Simulation summary

Mg2CdAs2 (space group Ibca) by r²SCAN → lattice contribution to the thermal conductivity along a at 300 K (Boltzmann transport, r2SCAN functional) 1.84 W/(m K), phonon thermal conductivity along b at 300 K from r²SCAN Boltzmann transport calculations 1.86 W/(m K), κph ∥ c (300 K, BTE, r2SCAN) 1.84 W/(m K), MFP below which phonons contribute 50% of κ_lat at 300 K (r²SCAN, BTE) 102.3 nm, Tr(κL)/3 of the isotopically pure material at 300 K (BTE, r2SCAN functional) 1.86 W/(m K), four-phonon contribution to the total scattering rate of heat-carrying phonons at 300 K (BTE, r2SCAN) 9.6 %
Mg7SiN6 (space group Ibam, #72) by r²SCAN → lattice contribution to the thermal conductivity along a at 300 K (Boltzmann transport, r2SCAN functional) 8.81 W/(m K), phonon thermal conductivity along b at 300 K from r²SCAN Boltzmann transport calculations 8.91 W/(m K), κph ∥ c (300 K, BTE, r2SCAN) 7.33 W/(m K), MFP below which phonons contribute 50% of κ_lat at 300 K (r²SCAN, BTE) 52.2 nm, Tr(κL)/3 of the isotopically pure material at 300 K (BTE, r2SCAN functional) 8.45 W/(m K), four-phonon contribution to the total scattering rate of heat-carrying phonons at 300 K (BTE, r2SCAN) 8.7 %
LiIn3GaP3TeS (space group P2, #3) by r2SCAN+rVV10 → lattice contribution to the thermal conductivity along a at 300 K (Boltzmann transport, r2SCAN functional) 10.80 W/(m K), phonon thermal conductivity along b at 300 K from r²SCAN Boltzmann transport calculations 9.85 W/(m K), κph ∥ c (300 K, BTE, r2SCAN) 4.00 W/(m K), MFP below which phonons contribute 50% of κ_lat at 300 K (r²SCAN, BTE) 140.4 nm, Tr(κL)/3 of the isotopically pure material at 300 K (BTE, r2SCAN functional) 8.42 W/(m K), four-phonon contribution to the total scattering rate of heat-carrying phonons at 300 K (BTE, r2SCAN) 15.5 %
Mg3BiSb5 (space group I212121, #24) by r2SCAN+rVV10 → lattice contribution to the thermal conductivity along a at 300 K (Boltzmann transport, r2SCAN functional) 1.75 W/(m K), phonon thermal conductivity along b at 300 K from r²SCAN Boltzmann transport calculations 1.26 W/(m K), κph ∥ c (300 K, BTE, r2SCAN) 2.34 W/(m K), MFP below which phonons contribute 50% of κ_lat at 300 K (r²SCAN, BTE) 55.2 nm, Tr(κL)/3 of the isotopically pure material at 300 K (BTE, r2SCAN functional) 1.80 W/(m K), four-phonon contribution to the total scattering rate of heat-carrying phonons at 300 K (BTE, r2SCAN) 10.4 %
h-BN (space group P63/mmc) by r2SCAN+rVV10 → lattice contribution to the thermal conductivity along a at 300 K (Boltzmann transport, r2SCAN functional) 294.63 W/(m K), phonon thermal conductivity along b at 300 K from r²SCAN Boltzmann transport calculations 294.63 W/(m K), κph ∥ c (300 K, BTE, r2SCAN) 6.65 W/(m K), MFP below which phonons contribute 50% of κ_lat at 300 K (r²SCAN, BTE) 76.9 nm, Tr(κL)/3 of the isotopically pure material at 300 K (BTE, r2SCAN functional) 251.54 W/(m K), four-phonon contribution to the total scattering rate of heat-carrying phonons at 300 K (BTE, r2SCAN) 9.0 % [expt.: thermal conductivity 602 W/(m K) (h-BN, in the basal plane, 298 K, trilayer, uncertainty 247), thermal conductivity 2.9 W/(m K) (hexagonal (α-BN), along c)]
Cs4HgGa12Sb6P4 (space group R-3, #148) by r²SCAN → lattice contribution to the thermal conductivity along a at 300 K (Boltzmann transport, r2SCAN functional) 1.28 W/(m K), phonon thermal conductivity along b at 300 K from r²SCAN Boltzmann transport calculations 1.28 W/(m K), κph ∥ c (300 K, BTE, r2SCAN) 1.35 W/(m K), MFP below which phonons contribute 50% of κ_lat at 300 K (r²SCAN, BTE) 101.4 nm, Tr(κL)/3 of the isotopically pure material at 300 K (BTE, r2SCAN functional) 1.31 W/(m K), four-phonon contribution to the total scattering rate of heat-carrying phonons at 300 K (BTE, r2SCAN) 7.0 %
BiSbTe3 (space group R3m, #160) by r2SCAN+rVV10 → lattice contribution to the thermal conductivity along a at 300 K (Boltzmann transport, r2SCAN functional) 1.85 W/(m K), phonon thermal conductivity along b at 300 K from r²SCAN Boltzmann transport calculations 1.85 W/(m K), κph ∥ c (300 K, BTE, r2SCAN) 0.63 W/(m K), MFP below which phonons contribute 50% of κ_lat at 300 K (r²SCAN, BTE) 20.8 nm, Tr(κL)/3 of the isotopically pure material at 300 K (BTE, r2SCAN functional) 1.45 W/(m K), four-phonon contribution to the total scattering rate of heat-carrying phonons at 300 K (BTE, r2SCAN) 8.2 % [expt.: BiSbTe3 (R-3m): thermal conductivity 0.6 W/(m K) (single crystal, in the basal plane, 298 K, lattice part, p-type), thermal conductivity 1 W/(m K) (lattice part, p-type)]
Ge9O3N10 (space group P63, #173) by r²SCAN → lattice contribution to the thermal conductivity along a at 300 K (Boltzmann transport, r2SCAN functional) 15.76 W/(m K), phonon thermal conductivity along b at 300 K from r²SCAN Boltzmann transport calculations 15.76 W/(m K), κph ∥ c (300 K, BTE, r2SCAN) 42.93 W/(m K), MFP below which phonons contribute 50% of κ_lat at 300 K (r²SCAN, BTE) 221.4 nm, Tr(κL)/3 of the isotopically pure material at 300 K (BTE, r2SCAN functional) 26.29 W/(m K), four-phonon contribution to the total scattering rate of heat-carrying phonons at 300 K (BTE, r2SCAN) 5.0 %